Calculated properties

Formula  Case  Theory  Remark  Base-10 logarithm of the equilibrium fractional coverage of the intact adsorbate at 250 °C, without reactions
a-SiO2 slab with 4.1 surface OH per nm²  bis(ethylcyclopentadienyl)ruthenium adsorbed on a full inhibitor layer of trimethoxy(propyl)silane (bound by Si(nPr)(OMe)3 + H* → SiC5H13O2* + CH4O; 2.8 per nm²), lateral cell area 1.45 nm², under 10 Pa of gas  transition-state theory on rev-vdW-DF2//r²SCAN+rVV10  not checked against measurements; one patch of a glass that a learned potential made; the slab has a lower form; with estimated vibrations  -9.6